Fr5AgCl4 (I4/mmm); r2SCAN+rVV10; principal EFG component V_zz at the Ag site 0.39 ×10²¹ V/m²; asymmetry parameter of the electric field gradient at Ag 0.00
BiPCl (C2/m); r2SCAN shifted to the HSE06 gap + SOC; calculated energy difference ΔE (absorption onset minus band gap) 0.75 eV; photon energy at which the direct absorption coefficient reaches 10 μm⁻¹ 1.90 eV; linear absorption coefficient (direct transitions, 589 nm) 14 per μm; ideal solar cell efficiency η (thickness L = 0.5 μm, direct absorption) 5.6 %
BaLa2Ta2N6 (I4/mmm); r²SCAN; absorptive part of the interband relative permittivity at 0.5 eV 0.14; absorptive part of the interband relative permittivity at 0.75 eV 0.13; absorptive part of the interband relative permittivity at 1 eV 0.19; absorptive part of the interband relative permittivity at 1.25 eV 3.1; absorptive part of the interband relative permittivity at 1.5 eV 4.0; absorptive part of the interband relative permittivity at 2 eV 2.7
ordered K0.5Na0.5F (R-3m); r²SCAN; m_h (∥ ab) 7.8 m_e; hole effective mass along the c axis 5.7 m_e
CuSeO3 (P21/c); r²SCAN; E_above_hull 0.0 meV atom⁻¹; E_coh per atom 3.78 eV per atom; D_calc 4.68 g cm⁻³
La2Pt6Si (P-3m1); r²SCAN; absorptive part of the interband relative permittivity at 0.5 eV 58; absorptive part of the interband relative permittivity at 0.75 eV 40; absorptive part of the interband relative permittivity at 1 eV 23; absorptive part of the interband relative permittivity at 1.25 eV 19; absorptive part of the interband relative permittivity at 1.5 eV 22; absorptive part of the interband relative permittivity at 2 eV 24
AgZnGa (I4mm); r²SCAN; color coordinate L* 89; redness (a*) 0.00; CIELAB b* (+ yellow, − blue) 1; CIELAB chroma 1
Cu2Si (P-62m); r²SCAN; formation energy per atom 0.0 eV per atom
NaAcOCl2 (P4/nmm); HSE06; calculated band gap E_g 5.9 eV
Nb2NiSe6 (C2/m); r2SCAN+rVV10; mean imaginary dielectric constant ε₂ due to interband transitions at wavelengths of 800 to 2500 nm 6.8
MgCu3Au4 (Pmma); r²SCAN; real relative permittivity (n² − k²) at 633 nm -13; imaginary part of the relative permittivity at 633 nm 7.7
Tl4Y3ScS8 (R-3m); r2SCAN+rVV10; cell volume per atom 25 Å^3/atom
LaPtAgAl2 (P4/nmm); r²SCAN; ħω_p (intraband, unscreened) 4.42 eV; lowest principal unscreened plasma frequency 2.87 eV; position of the lowest plasmon resonance 12.86 eV; quasi-static Q_LSPR (−ε_1/ε_2) at 633 nm 0.50; solar absorptivity of the opaque material 36 %; VLT (10 nm film) 34 %
CaMn5Cl12 (C2/m); r2SCAN+U+rVV10; stiffness matrix element C11 64.3 GPa; stiffness matrix element C12 20.9 GPa; stiffness matrix element C13 10.0 GPa; stiffness matrix element C22 64.4 GPa; stiffness matrix element C23 10.0 GPa; stiffness matrix element C33 24.0 GPa
CaHfNi4Si4 (P4/mmm); r²SCAN; absorptive part of the interband relative permittivity at 3 eV 9.3; absorptive part of the interband relative permittivity at 5 eV 8.2
MnZrTiSe4 (Cm); r²SCAN; number of 3d electrons per manganese atom in filled states 5.4; occupied Mn 3d band centre relative to E_F -3.60 eV; number of 4d electrons per zirconium atom in filled states 2.8; number of 3d electrons per titanium atom in filled states 2.8; occupied Ti 3d band centre relative to E_F -2.12 eV; number of 4p electrons per selenium atom in filled states 4.7
GaTaSe2 (P-6m2); r²SCAN; occupied Se 4p band centre relative to E_F -3.59 eV
ordered W0.75Mo0.25S2 (P-6m2); r2SCAN+rVV10; number of 5d electrons per tungsten atom in filled states 4.9; number of 4d electrons per molybdenum atom in filled states 5.1; DOS-weighted average of E − E_VBM over occupied Mo 4d states -3.83 eV; number of 3p electrons per sulfur atom in filled states 4.3; DOS-weighted average of E − E_VBM over occupied S 3p states -4.17 eV
CaGe2 (P-3m1); r²SCAN (remark: metallic, and in good metals electrons carry most of the heat); ratio of bulk to shear moduli (K/G) 1.35; longitudinal sound velocity 5.12 km/s; transverse wave speed c_T 3.13 km/s; average speed of sound 3.45 km/s; T_D 358 K; minimal lattice thermal conductivity (k_min) 0.77 W m⁻¹ K⁻¹
YOsB2 (Pnma); r²SCAN; mean imaginary dielectric constant ε₂ due to interband transitions at wavelengths of 800 to 2500 nm 24
Mg3RuAg2In3 (P-62m); r²SCAN; absolute value of the nuclear quadrupole coupling constant of ruthenium 33.9 MHz; highest-frequency Ru NQR line 10.2 MHz; principal EFG component V_zz at the Ag site 5.12 ×10²¹ V/m²; asymmetry parameter of the electric field gradient at Ag 0.00; principal EFG component V_zz at the In site -9.98 ×10²¹ V/m²; asymmetry parameter of the electric field gradient at In 0.31
TlMoF4 (C2/c); r2SCAN+U; splitting between the top valence band and the next same-spin band 0.05 eV
EuZn2Ge2 (I4/mmm); r²SCAN; D_calc 7.28 g cm⁻³
Ba4Pt3Ag (Pmm2); r²SCAN; formation energy per atom -0.7 eV per atom